Computed values

Crystal	Symmetry	Method	Result
La2Y2Pt3	I213	r²SCAN	5d orbital population per Pt atom (occupied states) 8.9; centre of gravity of the occupied Pt 5d states with respect to the Fermi energy -3.67 eV
LaYPd4	Cmcm	r²SCAN	shear modulus μ 37.0 GPa; Young's modulus E 99.3 GPa; lateral contraction ratio ν 0.34; ρ 8.91 g/cm^3; inverse volume compressibility 104 GPa; elastic anisotropy index Aᵁ 0.13